First-principles data

| formula | symmetry | method | electronic DOS in a window of about ±0.2 eV centered on the Fermi energy [states/eV per atom] | mean Fermi velocity ⟨vF⟩ [10⁵ m/s] | spin polarization near the Fermi level [%] | largest single-site spin moment (m_max) [Bohr magnetons] |
|---|---|---|---|---|---|---|
| CoAgCu | Imm2 | DFT-PBEsol | 1.379 | 2.232 | -76.76 | 1.605 |